Simulation summary

crystal & symmetry & functional & shear modulus of elasticity [GPa] & E [GPa] & expt. \\
\hline
Al$_{3}$AsSe$_{2}$S & Cm, monoclinic & r2SCAN+rVV10 & 28 & 70 & - \\
Mg2Ir3Si & P63/mmc & r2SCAN & 71 & 189 & - \\
LiTiRhSi & F-43m, cubic & r2SCAN & 92 & 232 & - \\
ordered Sn$_{0.5}$Ge$_{0.5}$O & P4mm, tetragonal & r2SCAN & 28 & 68 & - \\
Ba$_{2}$ZrWO$_{6}$ & Fm-3m, cubic & r2SCAN & 88 & 227 & - \\
Zr$_{2}$NbVZn & I4mm, tetragonal & PBEsol & 27 & 77 & - \\
AgZnIn$_{4}$ & P4/nbm, tetragonal & r2SCAN & 15 & 41 & - \\
LaZnSi$_{3}$ & I4mm, tetragonal & PBEsol & 27 & 74 & - \\
LaCuTeSe & P2$_{1}$/c, monoclinic & r2SCAN+rVV10 & 32 & 82 & - \\
LiGaAlAsTe$_{2}$ & Cmc2$_{1}$, orthorhombic & r2SCAN+rVV10 & 17 & 44 & - \\
Rh$_{2}$Zn$_{3}$ & I4/mmm, tetragonal & r2SCAN & 68 & 179 & - \\
ZnNi$_{3}$O$_{7}$ & R-3, rhombohedral & r2SCAN & 49 & 131 & - \\
Cu$_{4}$AlS$_{5}$ & I-4, tetragonal & r2SCAN & 25 & 70 & - \\
Nb3Bi & Pm-3n & PBEsol & 73 & 192 & - \\
Mg4ZrN3 & R-3m & r2SCAN & 47 & 119 & - \\
CdIr$_{2}$Te$_{4}$ & Fd-3m, cubic & r2SCAN & 34 & 90 & - \\
TeSeO4 & Cc & r2SCAN+rVV10 & 26 & 64 & - \\
half-Heusler ScNiSb & F-43m, cubic & r2SCAN & 74 & 183 & - \\
Be$_{4}$Zn$_{3}$B$_{12}$ & Pm-3n, cubic & r2SCAN & 68 & 173 & - \\
ordered RbW$_{1.5}$Mo$_{1.5}$Te$_{1.5}$Se$_{1.5}$ & P-6, hexagonal & r2SCAN & 16 & 40 & - \\
NaCu$_{3}$O$_{4}$ & Pm-3n, cubic & r2SCAN & 55 & 150 & - \\
anti-NiAs-type RhB & - & r2SCAN & 114 & 302 & - \\
Ir$_{2}$Si$_{3}$Te$_{3}$ & R-3, rhombohedral & r2SCAN & 77 & 189 & - \\
PdIn & P2$_{1}$3, cubic & r2SCAN+rVV10 & 38 & 105 & - \\
BaBO$_{3}$ & Pnma, orthorhombic & r2SCAN & 11 & 32 & - \\
LiBC & P6$_{3}$/mmc, hexagonal & r2SCAN & 140 & 324 & - \\
Ga2TeSeCl2 & P21 & r2SCAN & 11 & 26 & - \\
AlN & Pbam & r2SCAN & 128 & 317 & AlN (P63mc): shear modulus = 131 GPa (ceramic, average over several tests, plate impact tests); AlN (hexagonal, P63mc): Young's modulus = 330 GPa \\
RuIr$_{2}$ZnGa$_{2}$SnGe & Pnn2, orthorhombic & r2SCAN & 73 & 189 & - \\
TlScSe2 & R-3m & r2SCAN+rVV10 & 30 & 75 & - \\
La$_{2}$(SeO$_{3}$)$_{2}$(SeO$_{4}$) & C2/c, monoclinic & r2SCAN & 25 & 67 & - \\
BaPb3Fe2Nb2O12 & Aem2 & r2SCAN+U & 56 & 147 & - \\